Calculated properties

| Compound | System | Method | Remark | Result |
|---|---|---|---|---|
| β-Si3N4(0001) (F: 6.0 nm⁻², NH: 6.0 nm⁻²) | etch step (*N)2SiF2 + HF(g) → (*N)SiF3 + *NH (HF breaking the Si-N back bond; once the site has reacted with 1 HF; the site also has a dative bond to *NH2), 1.50 nm² cell | HSE06-D3(BJ)//r2SCAN+rVV10 with a CCSD(T) cluster correction | r2SCAN+rVV10 missed its lab check on barriers | transition-state energy (relative to the separated reactants) 0.83 eV |
| amorphous Al2O3 with 7.2 OH/nm² | reaction O-[C3H9Si]* + MoCl5 → O-MoCl4* + [C3H9Si]Cl at a full inhibitor layer of (dimethylamino)trimethylsilane (bound by SiMe3(NMe2) + H* → SiC3H9* + C2H7N; 2.7 per nm²), less one molecule per cell,, 1.11 nm² cell | r2SCAN+rVV10 | not checked against measurements; one patch of a glass that a learned potential made; the slab has a lower form | transition-state energy (relative to the separated reactants) 0.18 eV; activation barrier (from the adsorbed state) 1.62 eV; reaction energy (from the separated reactants to the adsorbed products) -1.76 eV; reaction energy (from the separated reactants to the separated products) -1.30 eV |
| amorphous SiO2 with 4.1 OH per nm² | reaction O-[C3H9Si]* + AlEt3 → O-AlEt2* + [C3H9Si]Et (AlEt3 = triethylaluminium) at a full inhibitor layer of (dimethylamino)trimethylsilane (bound by SiMe3(NMe2) + H* → SiC3H9* + C2H7N; 2.8 per nm²), 1.45 nm² cell | ωB97M-V//r2SCAN+rVV10 | not checked against measurements; one patch of a glass that a learned potential made; the slab has a lower form | transition-state energy (relative to the separated reactants) 1.04 eV; activation barrier (from the adsorbed state) 1.84 eV; reaction energy (from the separated reactants to the adsorbed products) -1.95 eV; reaction energy (from the separated reactants to the separated products) -1.36 eV |
| bare (0001) face of ruthenium | reaction [C6H17N2Si]* + Ru(tmm)(CO)3 → [C6H17N2Si]Ru(tmm)(CO)2* + CO (Ru(tmm)(CO)3 = tricarbonyl(trimethylenemethane)ruthenium) at a full inhibitor layer of bis(dimethylamino)dimethylsilane (bound by SiMe2(NMe2)2 → SiC6H17N2* + ½ H2; 1.9 per nm²), 1.57 nm² cell | rev-vdW-DF2//r2SCAN+rVV10 | not checked against measurements; an unconfirmed saddle | transition-state energy (relative to the separated reactants) 1.51 eV; activation barrier (from the adsorbed state) 1.91 eV |
| bare (110) face of tungsten | reaction Mo(NtBu)2(NMe2)2 → Mo(NtBu)(NMe2)2* + NtBu* (Mo(NtBu)2(NMe2)2 = bis(tert-butylimido)bis(dimethylamido)molybdenum) at a full inhibitor layer of bis(dimethylamino)dimethylsilane (bound by SiMe2(NMe2)2 → SiC4H12N* + C2H6N*; 1.3 per nm²), 1.48 nm² cell | optB88-vdW//r2SCAN+rVV10 | not checked against measurements; from a constrained structure, not a true saddle; the inhibitors move aside, over an unknown barrier | transition-state energy (relative to the separated reactants) 4.54 eV; activation barrier (from the adsorbed state) 5.52 eV; shift of the transition-state energy by the inhibitor (inhibited less uninhibited surface, each at its best site) 9.03 eV |
| amorphous HfO2 with 6.7 OH/nm² | reaction [C4H10O3P]H* + Hf(MeCp)2Me(OMe) → [C4H10O3P]Hf(MeCp)2(OMe)* + CH4 (Hf(MeCp)2Me(OMe) = methoxo(methyl)bis(methylcyclopentadienyl)hafnium) at a full inhibitor layer of butylphosphonic acid (bound by BuPO3H2 + OH* → PC4H10O3* + H2O; 3.3 per nm²), 1.19 nm² cell | optB88-vdW//r2SCAN+rVV10 | not checked against measurements; one patch of a glass that a learned potential made | transition-state energy (relative to the separated reactants) -0.20 eV; activation barrier (from the adsorbed state) 0.98 eV |